DFT results

Si vacancy near the interface of nitrided SiO2 on the polar faces of 4H-SiC, 5.8 Å into the 4H-SiC from interface 1, the Si face, (0001), of 4H-SiC against nitrided SiO2, at a site bonded to 4 C; HSE06 (remark: one site in one model; a metastable level; the defect moves or rebonds away from this site; includes a wider rearrangement of the stack; this method missed its lab check); +1/-1 CTL referenced to the 4H-SiC VBM: 2.03 eV